Computed values

* trechmannite (AgAsS2), temperature: 300: Boltzmann equation in the hybrid HSE06 average lattice thermal conductivity at room temperature from the Boltzmann transport equation (HSE06) 0.67 W/m·K, κL along the lowest-κ direction at room temperature (HSE06, BTE) 0.45 W/m·K, κL,max/κL,min at room temperature (HSE06, BTE) 1.73, mean relative phonon linewidth at room temperature (BTE, HSE06) 7.18 %, coherence (tunnelling) conductivity normalised to total κL at room temperature (HSE06 + BTE) 22.99 %